r2SCAN meta-GGA run on amorphous-phase InGaZnO4, O atom (bonded to 1 In, 2 Ga and 1 Zn; 2.68 Å from the defect) at an O vacancy holding one H (charge +1; as H on metal; the missing O was bonded to 1 In, 1 Ga and 1 Zn; nearest metals Zn at 2.0 Å, Ga at 2.0 Å, In at 2.5 Å, Ga at 2.7 Å and Ga at 3.1 Å) (remark: not checked against measurements; a learned potential made the glass; without the cell's charged background, about 0.2 eV higher per unit of positive charge; with the core hole its sign may differ) finished: initial-state chemical shift of the O 1s binding energy from its mean in the defect-free film = -0.03 eV, O 1s binding energy shift in the initial-state approximation, relative to the same atom without the defect = 0.18 eV